First-principles data

Within r2SCAN meta-GGA, an O atom (bonded to 2 In and 1 Zn; 2.28 Å from the defect) at an O vacancy holding one H (charge +1; as H on metal; the missing O was bonded to 1 In and 3 Zn; nearest metals Zn at 1.9 Å, Zn at 2.3 Å, In at 2.6 Å, Zn at 2.9 Å and Ga at 3.2 Å) in amorphous InGaZnO4 cooled from the melt at 270 K/ps (remark: not checked against measurements; a learned potential made the glass; includes a lasting rearrangement of the glass; without the cell's charged background, about 0.2 eV higher per unit of positive charge; with the core hole its sign may differ) is found to have an initial-state O 1s binding-energy shift (relative to its element's mean in the defect-free film) of -0.06 eV and an initial-state O 1s binding-energy shift (relative to the same atom without the defect) of 0.43 eV.